r2SCAN+rVV10 predicts that a tetragonal PbTiO3(001) thin film (space group P4mm) with platinum (001) top and bottom electrodes shorted together (17-cation-plane film, TiO2-ended, fcc Pt epitaxially strained to the film, abrupt interfaces, one polar domain, outermost cation layer at the top interface 100 % Al, positive bound charge at the top interface, planes numbered from the negatively charged bottom interface) (remark: not checked against measurements) has an out-of-plane polar cation-anion offset in cation plane 13 of 0.29 Å, an out-of-plane polar cation-anion offset in cation plane 14 of 0.37 Å, an out-of-plane polar cation-anion offset in cation plane 15 of 0.29 Å, an out-of-plane polar cation-anion offset in cation plane 16 of 0.36 Å and an out-of-plane polar cation-anion offset in cation plane 17 of 0.05 Å.